Calculated properties

At the B2GP-PLYP-D3(BJ)//ωB97X-D3(BJ) level, the gas-phase ion-pair formation e⁻ + PdMe2(PMe3) → PdMe(PMe3)⁺ + CH3⁻ + e⁻ (remark: not checked against measurements) shows a 0 K thermochemical limit for the reaction of 7.80 eV.